Computed values

[PBE+D3(BJ)] CsGaS2-mC16 in C2/c, (001) surface, 16.6 Å film: ionization potential = 5.23 eV
[HSE06] As2Si3O9 in P63/m, 2D form, 1-layer slab: computed bandgap = 6.79 eV
[HSE06] galena (PbS), neutral S_Pb, periodic cell with 32 atoms (remark: doubtful): total spin magnetic moment of the cell = 1.997 μ_B
[BLYP] PdPtSbBi (11-20) surface in P3m1, slab thickness = 4.2 Å: N(E) within ~0.2 eV of E_F = 0.510 states/eV per atom
[PBEsol] Hf2ZrTiN4 in C2/m, neutral Zr vacancy, 32-atom cell (remark: doubtful: it relaxed to a cell whose proportions differ from the given one's by over 8%): N(E) within ~0.4 eV of E_F = 0.297 states/eV per atom
[AM05] NbP in I41md, neutral Nb vacancy, under +1% of biaxial strain in the (001) plane, 36-atom cell, P-rich (remark: doubtful: it includes the strain energy of another functional's geometry): formation energy E_f = 2.68 eV
[optB88-vdW] 2H-NbS2, 2D form, 2 layers thick: energy of cleavage = 0.47 J/m2
[r2SCAN+rVV10] Bi2BrI5 in Cm, 2D form, 2 layers thick (remark: doubtful): EA = 4.10 eV
[r2SCAN+rVV10] VS2 in P-3m1, sheet, 3 layers: energy of cleavage = 0.42 J/m2
[PBEsol] Zr3Si in P42/n: formation energy from the elements = -0.62 eV per atom; vs observed: formation enthalpy = -52 kcal/mol (single crystal, 298.15 K)
[PBE] AlB2P3 (11-20) surface in P3m1, slab thickness = 3.4 Å: ionization potential = 5.65 eV
[r2SCAN] PbBi in P4/mmm, (110) surface, 7.5 Å film: surface energy = 0.37 J/m2
[PBEsol] Nb2AsP in Imm2 (remark: doubtful): N(E) within ~0.2 eV of E_F = 0.173 states/eV per atom
[PBE] IrCoGe2 in P21, (100) surface, 14.2 Å film: computed bandgap = 0.00 eV
[LDA (VWN)] ZrTiN2 (1 1 0) surface in P4/mmm, slab thickness = 11.0 Å (remark: doubtful: it includes the strain energy of another functional's geometry): surface energy = 1.65 J/m2
[r2SCAN] L12-ordered Fe3Pt (1 1 1) surface, slab thickness = 8.5 Å: N(E) within ~0.2 eV of E_F = 1.109 states/eV per atom, spin polarisation of the electronic states near the Fermi level = -68.23 %, max. atomic spin moment m_s = 3.101 μ_B
[HSE06@PBE] BaCl2, (110) film, about 10 Å thick: ionization potential = 7.23 eV
[PET-OMat-S (machine-learned potential)] hexagonal close-packed Ni (0001) surface, slab thickness = 11.9 Å: surface energy = 1.95 J/m2; vs observed: Ni (Fm-3m): mean surface energy = 2.28 J/m² (solid-vapor surface)
[LDA] Ni2GeSi in Pmc21: N(E) within ~0.2 eV of E_F = 0.302 states/eV per atom
[PBE] In2GaAl3N6 in P3m1, Hg_Al (site 2 of 3), 1/9 substitution (remark: doubtful: the moment doesn't fit the electron count, so bands are partly filled on this k-mesh): computed maximum bandgap in the neighbourhood of the Fermi energy = 0.824 eV, computed HOMO-LUMO gap = 0.000 eV
[WC] A-type Sc2O3: computed maximum bandgap in the neighbourhood of the Fermi energy = 3.441 eV, computed HOMO-LUMO gap = 3.441 eV; vs observed: Sc2O3 (cubic, Ia-3): band gap = 6.0 eV
[r2SCAN+D3(BJ)-ATM] Cd5S2SeTe2 in Cm, Cl_S (site 2 of 2), 1/6 substitution (remark: doubtful: it includes the strain energy of another functional's geometry): substitution energy E_sub = 0.57 eV
[PBE] PtCuAl3 in P3m1: N(E) within ~0.2 eV of E_F = 0.202 states/eV per atom, G_H = 70.43 GPa, E_Hill = 177.7 GPa, elastic constant C11 = 204.9 GPa, elastic constant C12 = 83.43 GPa, elastic constant C13 = 65.69 GPa
[PET-MAD-S 1.6 (machine-learned potential)] PtAuSn8 (0 1 0) surface in C222, slab thickness = 5.9 Å: surface energy = 0.34 J/m2